Calculated properties

monoclinic HfO2 (P21/c), interstitial Hf, net spin 0 μB at charge +2 and 1 μB at charge +1 by HISS (remark: a lower electronic state was found; the host also self-traps holes; such values missed their lab check) → vertical emission energy if radiative (hole capture at charge +1) 4.11 eV, vertical photoionization energy (hole release from charge +2) 5.79 eV